Simulation summary

compound & symmetry & theory & magnetization μ_0M (PBE) [T] \\
\hline
CrWF6 & C2/m & PBE & 0.00 \\
Fe1 In1 Li2 O4 & I$\bar{4}$m2 & PBE & 0.00 \\
Ca2 Ge2 Mn1 Ru1 & P4/nmm & PBE & 0.00 \\